Simulation summary

With r2SCAN on HSE06 geometries, we obtain for the complex formed by Au on a lattice site and Ge on a lattice site (Au_Si–Ge_Si) in silicon (charge +1, spin 1, about Cs symmetry, nucleus: Au with 3 Si at 2.43 Å and 1 Ge at 2.57 Å, part of the defect and with the most spin) (remark: transition-metal guests' couplings missed their lab check; the ground state is unsure; the orbital term is left out, and may be large) an A_iso(¹⁹⁷Au) of -43.6 MHz and a gold-197 anisotropic hf parameter b (A∥ = a + 2b) of -9.21 MHz.